DFT (r2SCAN) predicts that rhombohedral BaCa<sub>2</sub>V<sub>2</sub>O<sub>8</sub> in R-3, no. 148 (at a temperature of 300 K) has a phonon frequency below which 50% of the heat is carried for a grain size of 100 nm of 94 cm-1 and a phonon frequency below which 90% of the heat is carried for a grain size of 100 nm of 406 cm-1.
r²SCAN + spin-orbit coupling predicts that hole carriers in orthorhombic GeSb<sub>2</sub>Te<sub>4</sub> in Pbam, no. 55 (remark: The undoped crystal's own electrons and holes change the coefficient by 10 μV/K or more up to 10¹⁸ per cm³ at 300 K, up to 10²⁰ at 600 K and up to 10²⁰ at 900 K, and the second set's often at heavier doping and lower temperature too. Those values, of which some even have their sign reversed, hang on the gap, and on giving electrons and holes the same relaxation time. r2SCAN usually makes a gap too narrow. HSE06 gives these bands a gap of 0.38 eV) has a S (300 K, doping 1e+18 cm⁻³) of 252 μV/K, a S (300 K, doping 1e+19 cm⁻³) of 345 μV/K, a S (300 K, doping 1e+20 cm⁻³) of 161 μV/K and a S (300 K, doping 1e+21 cm⁻³) of 40 μV/K.